First-principles data

CoCrO4H2 (P-3m1) | r2SCAN+U | electron effective mass 3.30 electron masses
Cs2PbBr3F (Immm) | r2SCAN+rVV10 | electron effective mass 0.30 electron masses